Computed values

Q: What does DFT (PBE) give for Zr2Hf2CN3 (space group No. 44)?
A: The density of states within about 0.4 eV of the Fermi level is 0.246 states/eV per atom.

Task: estimate the DFT (PBE) result for Ga substituting for Si in CaAl2Si2 (space group P-3m1) (8.33% Ga).
Answer: density of states within about 0.4 eV of the Fermi level 0.169 states/eV per atom

Task: estimate the revPBE result for Fe2CdSr2BaO6 (space group No. 8).
Answer: density of states within about 0.4 eV of the Fermi level 0.298 states/eV per atom, spin polarisation near the Fermi level -43.10 % and largest spin moment on one atom 2.800 μB

Task: estimate the DFT (r2SCAN) result for S substituting for Te in NiAs-type ScTe (space group P63/mmc) (under +1% of biaxial strain in the (0001) plane, 12.5% S).
Answer: density of states within about 0.4 eV of the Fermi level 0.680 states/eV per atom

Task: estimate the DFT (PBE) result for a neutral Al interstitial in ordered Ga0.125Al0.875As (space group No. 12) (32 atoms per supercell).
Answer: density of states within about 0.4 eV of the Fermi level 0.208 states/eV per atom

Task: estimate the DFT (PBEsol) result for Sn substituting for Al (10-fold site) in PtCuAl4 (space group R-3m) (1 in 16).
Answer: density of states within about 0.4 eV of the Fermi level 0.334 states/eV per atom

Task: estimate the DFT (LDA) result for a neutral Ga-on-As antisite in Ga3AsSb2 (space group P3m1) (24-atom cell).
Answer: density of states within about 0.4 eV of the Fermi level 0.225 states/eV per atom

Q: What does rev-vdW-DF2 give for ordered Zr0.25Ti0.75Si2 (space group No. 38)?
A: The density of states within about 0.4 eV of the Fermi level is 0.288 states/eV per atom.